compound	space group	theory	total magnetic moment per atom [μB/atom]
Rb$_{2}$ThO$_{3}$	C2/m, #12	DFT (r2SCAN)	0.00